Computed values

According to DD-r2SCAN, Mn on In's site in zinc-blende InP (space group F-43m) (in its lowest form at each charge) has a triply degenerate eigenvalue of the elastic dipole tensor (q = -1, EF = Ev, > 0 for dilatation of the crystal) of -2.9 eV.